Calculated properties

LaCsAsCl in R3m by PBEsol -> calculated widest gap near the Fermi level 1.510 eV, calculated gap between filled and empty levels 1.510 eV
YScN2, (11-20) surface slab, approximately 8 Å thick, with Bi on the outermost Sc sites by r²SCAN -> electron affinity 1.54 eV